Computed values

| crystal | symmetry | case | functional | remark | result |
|---|---|---|---|---|---|
| amorphous In-Ga-Zn-O (In:Ga:Zn = 5:1:3) | - | In atom (bonded to 5 O; 3.33 Å from the defect) at an O vacancy (charge +2; the missing O was bonded to 2 In and 2 Zn; nearest metals In at 2.4 Å, Zn at 2.5 Å, Zn at 2.5 Å, In at 2.7 Å and Zn at 3.0 Å) | LAK on r2SCAN geometries | such values missed their lab check, which had only other elements; a learned potential made the glass | ¹¹⁵In C_Q 242 MHz |
| adlayer of atomic I on Si-terminated IrSi(011) (axes b < a < c) | - | 1.57 nm² cell | optB88-vdW//rev-vdW-DF2 | not checked against measurements | E_f per adsorbate at 10.2 nm⁻² (average, referenced to I2(g)) -0.96 eV |
| Na interstitial in a-InGaZnO4 | - | charge +1, Fermi level at mid-gap, mean over cells' lowest sites | r2SCAN+rVV10 on r2SCAN geometries | not checked against measurements; a learned potential made the glass | dissolution energy relative to bulk Na -2.94 eV; formation energy with μ_Na set to the energy of an isolated Na atom -4.07 eV |
| wurtzite ZnO with Li on 4.17% of the cation sites and Ga on 4.17% of the cation sites | - | stress-free, one quasi-random Zn44Li2Ga2O48 cell | DFT-LDA | not checked against measurements | longitudinal bulk acoustic wave velocity along the c axis, open circuit 6.50 km s⁻¹ |
| additional O atom in a-Ta50Si20N30 | - | mean over cells, no tunneling | r2SCAN + harmonic transition-state theory | not checked against measurements; the glass itself settled at a site, which makes this unsure; for H in metallic glasses such barriers are mostly above the measured ones; a learned potential made the glass; may be off by several orders of magnitude | lg(D/(m²·s⁻¹)) at 25 °C -44.6; lg(D/(m²·s⁻¹)) at 100 °C -37.0; lg(D/(m²·s⁻¹)) at 400 °C -23.5 |
| Cl substituting for Ti at the coherent interface of C54 TiSi2(001) with O-terminated α-quartz SiO2(0001) | - | substituting for Ti on the interface plane, one solute atom per 0.59 nm², matched at 1:1 surface cells, rotated by 0.1°, SiO2 strained by -2.9% and -3.4%, with a the shortest axis and c the longest | DFT (r2SCAN) | not checked against measurements; an idealized interface, with no sites tried inside the SiO2; may not be fully relaxed; the solute relaxes over 1 Å off that site | segregation energy relative to a substitutional site in bulk TiSi2 (negative = favorable segregation) -3.70 eV |
| diamond cubic Si | Fd-3m | interstitial N, charge +1, no free-carrier scattering, 1e20 defects/cm³ | r2SCAN + T-matrix and Boltzmann transport | this method missed its lab check on dopants that give free carriers; rough, as an atom is too loosely held to be harmonic | κph at T = 200 K 99.9 W m⁻¹ K⁻¹; κph at T = 400 K 57.0 W m⁻¹ K⁻¹; κph at T = 600 K 41.1 W m⁻¹ K⁻¹ |
| the gas-phase dissociative ionization e⁻ + InH3(SMe2) → InH2(SMe2) + H⁺ + 2 e⁻ | - | - | r2SCAN-D4//ωB97X-D3(BJ) | not checked against measurements | thermodynamic threshold energy at 0 K 16.62 eV |
| β-Si3N4(0001) surface terminated with 6.0 OH nm⁻² and 6.0 NH nm⁻² | - | reaction O-H* + MoO2Br2 → O-MoO2Br* + HBr, 1.50 nm² cell, gas at 10 Pa | transition-state theory on optB88-vdW//r2SCAN+rVV10 | r2SCAN+rVV10 missed its lab check on sticking probabilities; the slab has a lower form | Arrhenius Ea of the reaction from the adsorbed state at 250 °C 0.87 eV; log10 of the rate constant from the adsorbed state in s⁻¹ at 250 °C 5.2; base-10 logarithm of the reverse rate coefficient in s⁻¹ at 250 °C 9.0; log10 of the reaction probability at 250 °C -5.6 |
| m-HfO2(001) with TiN(111) top and bottom electrodes | - | O atom (bonded to 3 Hf at 2.03 to 2.57 Å and 1 Ti at 2.16 Å; 2.4 Å into the monoclinic HfO2(001) from the electrode's outer plane) in a stack | PBEsol ΔSCF on r2SCAN geometries | atoms' shifts narrowly missed their lab check; one small model of the interface; the shift's zero is unsure by a few tenths of an eV | O 1s BE shift (reference: mean peak position in monoclinic HfO2(001), 3–5.5 Å from the metal) -0.57 eV; initial-state component of the O 1s binding-energy shift, referenced to the average peak position in m-HfO2(001) between 3 and 5.5 Å from the metal -0.23 eV; final-state contribution to the O 1s core-level shift relative to the mean line 3 to 5.5 Å from the metal in monoclinic HfO2(001) -0.34 eV |
| amorphous HfO2 surface with an OH density of 6.7 nm⁻² | - | reaction O-H* + SiH4 → O-SiH3* + H2, 1.19 nm² cell, gas at 10 Pa | transition-state theory on ωB97M-V//r2SCAN+rVV10 | r2SCAN+rVV10 missed its lab check on sticking probabilities; one patch of a glass that a learned potential made | log10(r_net / s⁻¹) per site at 150 °C, competing reactions neglected -4.7; log10(r_net / s⁻¹) per site at 250 °C, competing reactions neglected -3.6; log10(r_net / s⁻¹) per site at 350 °C, competing reactions neglected -2.8; log10(r_net / s⁻¹) per site at 450 °C, competing reactions neglected -2.2 |
| diffusion of the pair of substitutional S and a vacancy on Si sites in bulk C11b WSi2 | - | - | DFT (PBEsol) | not checked against measurements | migration barrier Em 1.22 eV |
| Al2O3 in the amorphous state | - | reaction Al-O + HCl → Al-Cl + H-O of one molecule with one Al-O bond, at one 1.77 Å bond picked for a low transition state, with the attacked Al bonded to 4 O, and the leaving O to 3 Al at angles of 91° and 138° to the bond | r2SCAN+rVV10 | a learned potential made the glass; other bonds change too | ZPE correction to the energy of the unreacted molecule next to the bond (relative to the free gas and bare glass) 0.07 eV |
| oxygen vacancy in W(110)/amorphous Al2O3/W(110) capacitor stack | - | 1.3 Å from the electrode's outer plane at interface 2, at a site bonded to 1 Al + 3 W, 8.8×10¹³ per cm² | DFT (r2SCAN) | one site in one model | number of electrons transferred from the defect to the electrode (Bader) 1.02; shortest distance between W atoms across the vacancy 2.71 Å |
| the aqueous conversion of [WO2(C2HO4)(C2H2O4)(OH)(H2O)] (distorted octahedral, singlet, ligand bound by 2 carboxyl O, protonated at carboxyl O ×3) to [WO2(C2HO4)(C2H2O4)(OH)] (octahedral, singlet, ligand bound by 3 carboxyl O, protonated at carboxyl O ×3) | - | balanced by liquid water; ligand, in any protonation state: oxalate | LC-ωPBE-D3(BJ)/SMD//B3LYP-D4 with no outer waters | not checked against measurements | Gibbs energy change under standard-state conditions at 25 °C -10.0 kJ mol⁻¹ |
| CH3CHCHN(CH3)CH3* on Al-terminated θ-CuAl2(001) | - | - | detailed balance with unit sticking on r2SCAN+rVV10//rev-vdW-DF2 | the same calculation in rev-vdW-DF2 missed its lab check on binding energies | log₁₀ of the desorption rate coefficient in s⁻¹ at 200 °C 0.3; log₁₀ of the desorption rate coefficient in s⁻¹ at 300 °C 3.6; log₁₀ of the desorption rate coefficient in s⁻¹ at 400 °C 6.0 |